{"formula": "monoclinic Ag3TeBr2Cl6", "sg": "C2/m", "xc": "r2SCAN+rVV10", "average volume per atom [A^3/atom]": 25.5}
{"formula": "monoclinic Sr2CaTaO6", "sg": "P21/c", "xc": "DFT (r2SCAN)", "average volume per atom [A^3/atom]": 14.3}